{"compound": "cubic AuMg2Rh", "space_group": "Fm-3m", "system": "neutral point defect v(Au), 32-atom cell, from the pure elements", "method": "DFT-r2SCAN", "formation energy [eV]": 1.53}
{"compound": "tetragonal BC4N4Rb", "space_group": "I4_1/a", "system": "point defect Si(B), 1 in 4", "method": "DD-r2SCANH", "calculated widest gap near the Fermi level [eV]": 4.816, "calculated gap between filled and empty levels [eV]": 4.191, "net spin moment of the cell [μB]": 1, "largest spin moment on one atom [μB]": 0.143}
{"compound": "AlGa2Ta", "system": "(100) surface slab, about 11 Å thick ({110} on the underlying tetragonal axes), with Sn for the outermost Al", "method": "DFT-HSE06", "work function [eV]": 4.62}
{"compound": "rhombohedral Cd4HgSe2Te3(010) surface", "space_group": "R3m", "system": "6.7 Å film", "method": "DFT-HSE06", "calculated smallest direct gap [eV]": 2.027}
{"compound": "orthorhombic Hf2N3Y", "space_group": "Immm", "system": "neutral point defect Hf(Y), 30-atom cell", "method": "DFT-r2SCAN", "mean outward shift of the defect site's first shell of neighbours [Å]": -0.084, "largest shift of a host atom [Å]": 0.086}
{"compound": "tetragonal NiRu4Zr5(110) surface", "space_group": "P4/mmm", "system": "4.5 Å film", "method": "DFT (LDA)", "remark": "doubtful: it includes the strain energy of another functional's geometry", "surface energy [J/m2]": 2.17}
{"compound": "tetragonal Cl4CrRb2", "space_group": "I4/mmm", "method": "DFT-r2SCAN", "calculated band gap [eV]": 0.00}
{"compound": "Ti2Ni2Zn3", "space_group": "R-3m", "system": "Co substituting for Ni, 1 in 8", "method": "optPBE-vdW", "density of states within about 0.4 eV of the Fermi level [states/eV per atom]": 0.518}
{"compound": "rhombohedral Al4Co2Rh", "space_group": "R-3m", "system": "neutral point defect v(Rh), 28-atom cell", "method": "DFT-PBEsol", "density of states within about 0.4 eV of the Fermi level [states/eV per atom]": 0.620}
{"compound": "YSi3", "space_group": "I4/mmm", "method": "PBEsol+SOC", "density of states within about 0.4 eV of the Fermi level [states/eV per atom]": 0.368}
{"compound": "Mn2FePdNi8", "space_group": "Amm2", "system": "neutral Ni vacancy (site 4 of 5), 24-atom cell, from the pure elements", "method": "MACE-MPA-0 (machine-learned potential)", "formation energy [eV]": 1.70}
{"compound": "Ni5Si", "space_group": "Pmmn", "method": "MACE-MPA-0 (machine-learned potential)", "formation energy [eV/atom]": -0.27}